Simulation summary

- hydrogen at the coincidence-lattice interface of molybdenum (110) with the nitrogen-terminated (0001) face of WC-type TaN, energetically preferred site, 1.05 nm² of interface per solute atom, 15:14 surface cells matched at 0.4°, mismatch strain of 1.4% and -0.7% taken up by TaN: r2SCAN (remark: an idealized interface, with no sites tried inside the TaN) d_min(H-Mo) at the H solute 1.98 Å, Q_Bader(H solute) -0.53 e, hydrogen solute atomic volume from Voronoi analysis 8.9 Å³
- H segregated at the Σ5 (310)[001] symmetric tilt grain boundary in bcc Mo, most stable site, solute coverage of 1 atom per 0.78 nm²: r2SCAN d_min(H-Mo) at the H solute 2.00 Å, Q_Bader(H solute) -0.45 e, hydrogen solute atomic volume from Voronoi analysis 10.3 Å³